crystal  space group  case  functional  result
Rb2Pt3S4  Fmmm  start: r²SCAN  GW (G0W0 from r2SCAN)  computed energy band gap 2.51 eV
KSi  I-43m  -  DD-RSH-CAM  computed excess of the smallest direct bandgap over the fundamental bandgap at the DD-RSH-CAM level 0.00 eV
BaMoO2  P4/mmm  -  r2SCAN+U  heat of formation -2.21 eV atom⁻¹
Ba2Pd6Zn11  R-3m  -  DFT-r2SCAN  heat of formation -0.44 eV atom⁻¹
SrGeN2  C2/c  -  DFT-r2SCAN  theoretical density 4.78 g/cm3; E_hull (compound itself excluded from the hull) 183 meV/atom; cohesion energy 4.36 eV atom⁻¹
Na2Pt6Tl5  P6/mmm  -  DFT-r2SCAN  cell volume per atom 20.1 Å³ per atom
RbZn2(BO3)Cl2  R32  -  r2SCAN+rVV10  cell volume per atom 21.2 Å³ per atom
Na5Mn6Sb4As2  Cmm2  -  DFT-r2SCAN  maximum local magnetic moment 4.00 μB; magnetisation μ0M 0.00 T; abs((N_↑ − N_↓)/(N_↑ + N_↓)) at EF 0.0 %; energetic preference for ferromagnetism over the lowest-lying alternative ordering -276 meV per magnetic atom